Simulation summary

formula; symmetry; case; functional; computed E_gap [eV]
HfAg3(100) surface; #129; 4.8 Å thin film; HSE06; 0.00
Ta2MoN3; P-62m; -; HSEsol; 0.00